| crystal | method | remark | specific resistance (resistance × area) [fΩ m²] | average reflection probability R [%] | area-normalised Landauer conductance, G/A [×10¹⁵ S/m²] |
|---|---|---|---|---|---|
| the Σ67 (972)[-111] symmetric tilt grain boundary in fcc Ir | PBEsol+SOC + Landauer transport | the same calculation in r2SCAN missed its lab check | 0.517 | 49.8 | 0.9640 |
| Σ27 (115)[1-10] symmetric tilt grain boundary in bcc W | LAK + Landauer transport | the same calculation in r2SCAN missed its lab check | 1.41 | 52.1 | 0.3682 |